N at an O vacancy near the interface of amorphous Al2O3 with ZnO(11-20), 0.5 Å from interface 1 on the amorphous Al2O3 side
functional: r²SCAN
remark: one site in one model; the glass itself may hold the carrier; the same calculation in HSE06 missed its lab check
transition level above valence band of ZnO (0/-1): 1.18 eV